## cesium platinum fluoride CsPtF6, film with its surfaces parallel to the (11-20) planes, about 8 Å thick (on the ordered crystal's own axes), with Cl for the outermost F
LDA results
mean density of states in a window of roughly ±0.2 eV centred on EF: 0.741 states/eV per atom

## TaW4 in I4/m
r²SCAN+SOC results
mean density of states in a window of roughly ±0.2 eV centred on EF: 0.343 states/eV per atom

## WMoGe4, (110) film, about 9 Å thick
PBEsol results
mean density of states in a window of roughly ±0.2 eV centred on EF: 0.631 states/eV per atom

## Zr2Hf3CN4 in I4/mmm, (110) face, 6.8 Å film
r2SCAN results
remark: doubtful
mean density of states in a window of roughly ±0.2 eV centred on EF: 0.222 states/eV per atom

## gold silver germanide Au6Ag2Ge in Cmmm, (010) face, 21.1 Å film
PBEsol results
mean density of states in a window of roughly ±0.2 eV centred on EF: 0.373 states/eV per atom

## intermetallic Ta10Nb in C2/m, (001) face, 21.3 Å film
r2SCAN results
mean density of states in a window of roughly ±0.2 eV centred on EF: 1.187 states/eV per atom

## intermetallic Nb4W5 in I4/mmm, (100) face, 14.4 Å film
PBEsol results
mean density of states in a window of roughly ±0.2 eV centred on EF: 0.827 states/eV per atom

## Y3Al in Pm-3m, (311) surface, 8.5 Å film
HSE12s results
mean density of states in a window of roughly ±0.2 eV centred on EF: 1.067 states/eV per atom